BaSr2PbTe4 (Pmmm), temperature: 600, bands: hse06, doping: 21 | r2SCAN's bands fitted to HSE06's (with spin-orbit coupling) | Eg used (HSE06+SOC, < 0 for band overlap): 1.81 eV